DFT results

AlGa₂BP₄ [Amm2], -4.5% uniaxial deformation along [010] by r2SCAN -> average volume per atom 17.6 Å³/atom
FeMgO₂ [P4/mmm] by r2SCAN -> crystallographic density D_x 4.866 g/cm^3, mean nearest-neighbour distance 2.112 Å, avg. NN distance at the Fe site (6 neighbors) 2.123 Å